First-principles data

- tetragonal Cu4HfSe4 (I-42m, no. 121): r2SCAN maximum thickness-shear-mode (TSM) coupling coefficient k² 0.1 %, maximum effective transverse piezoelectric stress constant of a clamped thin film 0.10 C m⁻², energy harvesting figure of merit in the optimum orientation 0.12 GPa
- wurtzite AlAs: r2SCAN maximum thickness-shear-mode (TSM) coupling coefficient k² 0.0 %, maximum effective transverse piezoelectric stress constant of a clamped thin film 0.01 C m⁻², energy harvesting figure of merit in the optimum orientation 0 GPa
- melilite Sr2CoGe2O7: r2SCAN+U and HSE06 maximum thickness-shear-mode (TSM) coupling coefficient k² 0.6 %, maximum effective transverse piezoelectric stress constant of a clamped thin film 0.15 C m⁻², energy harvesting figure of merit in the optimum orientation 0.3 GPa
- cubic Mn3B7O13I boracite: r2SCAN+U and HSE06 maximum thickness-shear-mode (TSM) coupling coefficient k² 6.3 %, maximum effective transverse piezoelectric stress constant of a clamped thin film 0.92 C m⁻², energy harvesting figure of merit in the optimum orientation 7.9 GPa
- Ag2CdGeS4 (Pna21): r2SCAN maximum thickness-shear-mode (TSM) coupling coefficient k² 5.3 %, maximum effective transverse piezoelectric stress constant of a clamped thin film 0.47 C m⁻², energy harvesting figure of merit in the optimum orientation 2.6 GPa
- tetragonal Li2CaHfF8 (I-4, no. 82): r2SCAN maximum thickness-shear-mode (TSM) coupling coefficient k² 0.6 %, maximum effective transverse piezoelectric stress constant of a clamped thin film 0.18 C m⁻², energy harvesting figure of merit in the optimum orientation 0.51 GPa
- SrAl2(PO4)2F2 (P212121): r2SCAN maximum thickness-shear-mode (TSM) coupling coefficient k² 4.1 %, maximum effective transverse piezoelectric stress constant of a clamped thin film 0.82 C m⁻², energy harvesting figure of merit in the optimum orientation 8.1 GPa
- cubic Cs3BiSe3 (P213, no. 198): r2SCAN+rVV10 and r2SCAN maximum thickness-shear-mode (TSM) coupling coefficient k² 0.0 %, maximum effective transverse piezoelectric stress constant of a clamped thin film 0.01 C m⁻², energy harvesting figure of merit in the optimum orientation 0 GPa
- triclinic BaGa2GeSe6 (P1, no. 1): r2SCAN+rVV10 and r2SCAN maximum thickness-shear-mode (TSM) coupling coefficient k² 7.4 %, maximum effective transverse piezoelectric stress constant of a clamped thin film 0.45 C m⁻², energy harvesting figure of merit in the optimum orientation 1.6 GPa
- Cu2Al2Te3Se (C2): r2SCAN+rVV10 and r2SCAN maximum thickness-shear-mode (TSM) coupling coefficient k² 0.0 %, maximum effective transverse piezoelectric stress constant of a clamped thin film 0.03 C m⁻², energy harvesting figure of merit in the optimum orientation 0 GPa
- half-Heusler ZrPdSn: r2SCAN maximum thickness-shear-mode (TSM) coupling coefficient k² 0.1 %, maximum effective transverse piezoelectric stress constant of a clamped thin film 0.11 C m⁻², energy harvesting figure of merit in the optimum orientation 0.07 GPa
- monoclinic Cu2CdGeTeS3 (Cm, no. 8): r2SCAN maximum thickness-shear-mode (TSM) coupling coefficient k² 1.0 %, maximum effective transverse piezoelectric stress constant of a clamped thin film 0.20 C m⁻², energy harvesting figure of merit in the optimum orientation 0.4 GPa
- Gd2Be2GeO7 (P-421m): r2SCAN and HSE06 maximum thickness-shear-mode (TSM) coupling coefficient k² 0.6 %, maximum effective transverse piezoelectric stress constant of a clamped thin film 0.26 C m⁻², energy harvesting figure of merit in the optimum orientation 0.62 GPa
- AgBi4F13 (I-4): r2SCAN maximum thickness-shear-mode (TSM) coupling coefficient k² 6.7 %, maximum effective transverse piezoelectric stress constant of a clamped thin film 0.93 C m⁻², energy harvesting figure of merit in the optimum orientation 2.9 GPa
- tetragonal CrSnRuO6 (P42nm, no. 102): PBEsol+U maximum thickness-shear-mode (TSM) coupling coefficient k² 0.3 %, maximum effective transverse piezoelectric stress constant of a clamped thin film 0.30 C m⁻², energy harvesting figure of merit in the optimum orientation 0.48 GPa
- tetragonal AgMg2InS4 (I-42m, no. 121): r2SCAN maximum thickness-shear-mode (TSM) coupling coefficient k² 4.4 %, maximum effective transverse piezoelectric stress constant of a clamped thin film 0.31 C m⁻², energy harvesting figure of merit in the optimum orientation 1.5 GPa
- La6ZnGe2S14 (P3): r2SCAN maximum thickness-shear-mode (TSM) coupling coefficient k² 4.9 %, maximum effective transverse piezoelectric stress constant of a clamped thin film 0.75 C m⁻², energy harvesting figure of merit in the optimum orientation 2.1 GPa
- orthorhombic Sr3SnS4 (Pmm2, no. 25): r2SCAN+rVV10 and r2SCAN maximum thickness-shear-mode (TSM) coupling coefficient k² 3.8 %, maximum effective transverse piezoelectric stress constant of a clamped thin film 0.47 C m⁻², energy harvesting figure of merit in the optimum orientation 0.96 GPa
- gamma-Cd(OH)2: r2SCAN maximum thickness-shear-mode (TSM) coupling coefficient k² 22.5 %, maximum effective transverse piezoelectric stress constant of a clamped thin film 0.69 C m⁻², energy harvesting figure of merit in the optimum orientation 6.5 GPa
- monoclinic La15GdO24 (C2, no. 5): r2SCAN and HSE06 maximum thickness-shear-mode (TSM) coupling coefficient k² 0.0 %, maximum effective transverse piezoelectric stress constant of a clamped thin film 0.03 C m⁻², energy harvesting figure of merit in the optimum orientation 0 GPa
- tetragonal AgAlGeTe4 (I-4, no. 82): r2SCAN+rVV10 and r2SCAN maximum thickness-shear-mode (TSM) coupling coefficient k² 0.5 %, maximum effective transverse piezoelectric stress constant of a clamped thin film 0.13 C m⁻², energy harvesting figure of merit in the optimum orientation 0.14 GPa
- AgAlS2 (Pna21): r2SCAN maximum thickness-shear-mode (TSM) coupling coefficient k² 3.3 %, maximum effective transverse piezoelectric stress constant of a clamped thin film 0.35 C m⁻², energy harvesting figure of merit in the optimum orientation 1.8 GPa
- CdS (R3m): r2SCAN+rVV10 and r2SCAN maximum thickness-shear-mode (TSM) coupling coefficient k² 6.4 %, maximum effective transverse piezoelectric stress constant of a clamped thin film 0.48 C m⁻², energy harvesting figure of merit in the optimum orientation 2.8 GPa
- cubic Ni3B7O13I (F-43c, no. 219): r2SCAN+U and HSE06 maximum thickness-shear-mode (TSM) coupling coefficient k² 30.9 %, maximum effective transverse piezoelectric stress constant of a clamped thin film 3.47 C m⁻², energy harvesting figure of merit in the optimum orientation 48.3 GPa
- Ba2MgBi2 (Cmc21): r2SCAN+rVV10 and r2SCAN maximum thickness-shear-mode (TSM) coupling coefficient k² 9.2 %, maximum effective transverse piezoelectric stress constant of a clamped thin film 0.64 C m⁻², energy harvesting figure of merit in the optimum orientation 2.8 GPa
- tetragonal ZnGa2GeN4 (I-42m, no. 121): r2SCAN maximum thickness-shear-mode (TSM) coupling coefficient k² 1.0 %, maximum effective transverse piezoelectric stress constant of a clamped thin film 0.38 C m⁻², energy harvesting figure of merit in the optimum orientation 1.6 GPa
- tetragonal ordered PbZr0.25Ti0.75O3 (I4mm, no. 107): r2SCAN maximum thickness-shear-mode (TSM) coupling coefficient k² 36.5 %, maximum effective transverse piezoelectric stress constant of a clamped thin film 3.90 C m⁻², energy harvesting figure of merit in the optimum orientation 26.3 GPa
- cubic ordered Mg0.75Zn0.25Te (P-43m, no. 215): r2SCAN+rVV10 and r2SCAN maximum thickness-shear-mode (TSM) coupling coefficient k² 0.7 %, maximum effective transverse piezoelectric stress constant of a clamped thin film 0.11 C m⁻², energy harvesting figure of merit in the optimum orientation 0.2 GPa
- monoclinic Ga4GeS7 (Pc, no. 7): r2SCAN maximum thickness-shear-mode (TSM) coupling coefficient k² 0.9 %, maximum effective transverse piezoelectric stress constant of a clamped thin film 0.20 C m⁻², energy harvesting figure of merit in the optimum orientation 0.28 GPa
- orthorhombic Y5Mo2O12 (Pmn21, no. 31): r2SCAN+U and HSE06 maximum thickness-shear-mode (TSM) coupling coefficient k² 0.2 %, maximum effective transverse piezoelectric stress constant of a clamped thin film 0.24 C m⁻², energy harvesting figure of merit in the optimum orientation 0.36 GPa
- SrCaMgAs2 (Cmc21): r2SCAN+rVV10 and r2SCAN maximum thickness-shear-mode (TSM) coupling coefficient k² 13.2 %, maximum effective transverse piezoelectric stress constant of a clamped thin film 1.08 C m⁻², energy harvesting figure of merit in the optimum orientation 7.2 GPa
- Co(IO3)2 (P21): r2SCAN and HSE06 maximum thickness-shear-mode (TSM) coupling coefficient k² 27.9 %, maximum effective transverse piezoelectric stress constant of a clamped thin film 0.40 C m⁻², energy harvesting figure of merit in the optimum orientation 1.6 GPa